{"formula": "Bi2Al4O9", "sg": "Pbam", "xc": "r2SCAN0", "optical dielectric constant": 3.64, "wavenumber of the lowest optical phonon at the Γ point [cm-1]": 69, "highest phonon frequency at Γ with the non-analytical term correction [cm-1]": 973}
{"formula": "monobasic lead sulfate (Pb2O(SO4))", "sg": "#12", "xc": "r²SCAN", "formation enthalpy [eV atom⁻¹]": -1.52, "measured": "formation enthalpy -280 kcal/mol (298 K)"}
{"formula": "ScTi4S8", "sg": "#166", "xc": "r²SCAN", "percentage of the positive CTE contribution offset by negative-Grüneisen modes at room temperature (r2SCAN) [%]": 0.00, "r2SCAN full-QHA average linear CTE at room temperature [ppm/K]": 13.9}
{"formula": "ThNbC2(101) slab", "sg": "#62", "xc": "r2SCAN+rVV10", "workfunction [eV]": 2.65}
{"formula": "SrMg3GeN4", "sg": "#8", "xc": "TASK", "theoretical difference between the minimum direct gap and the fundamental gap with the TASK functional [eV]": 0.03}
{"formula": "Fe3PaO8", "sg": "#65", "xc": "r2SCAN+U", "remark": "the magnetic order is undecided", "net magnetic moment μ [μB/atom]": 0.25}
{"formula": "Ni5ZrO4(BO3)2", "sg": "#26", "xc": "r2SCAN+U", "remark": "without LO-TO splitting", "highest-frequency Γ mode without LO–TO splitting [cm-1]": 1327}
{"formula": "BaSm2O4", "sg": "#62", "xc": "HSE06", "κL along the highest-κL direction (BTE, HSE06, 300 K) [W m⁻¹ K⁻¹]": 5.75}